Crystal & Symmetry & Case & Functional & Remark & Result \\
\hline
B₄Ir₅Th₂ & Fmmm & (010) face & RPBE & on the Th2Ir side of (010) & DFT-RPBE N₂ dissociation barrier starting from the gas-phase molecule 0.00 eV \\
MnSn2 & I4/mcm & (110) surface & RPBE & on the first side of (110), next to Mn and Sn & DFT-RPBE N₂ dissociation barrier starting from the gas-phase molecule 2.50 eV; RPBE energy of N₂ fragments coadsorbed on neighboring sites -0.06 eV; N₂ dissociation TS energy (RPBE) 2.501 eV \\
B2 MgAg & Pm-3m & (110) surface & RPBE & on (110), next to Ag and Mg & DFT-RPBE N₂ dissociation barrier starting from the gas-phase molecule 3.18 eV; RPBE energy of N₂ fragments coadsorbed on neighboring sites 1.80 eV; N₂ dissociation TS energy (RPBE) 3.178 eV \\
GaHf₄Si & P4/mcc & (100) face & RPBE & on (100), with the saddle 2.30 eV below the gas & DFT-RPBE N₂ dissociation barrier starting from the gas-phase molecule 0.00 eV \\